Computed values

Calculations on In substituting for Zn (In_Zn) in Ca-Ni-Zn compound Ca₃Ni₇Zn₂ [C2/m] (1 in 6) with HSE06 yield a substitution energy of 0.26 eV. Calculations on a (110)-oriented surface of Sc-Pt-Zn compound ScPt₅Zn₄ [P4/mmm] (8.2 Å film) with HSE06 yield a work function φ of 4.34 eV.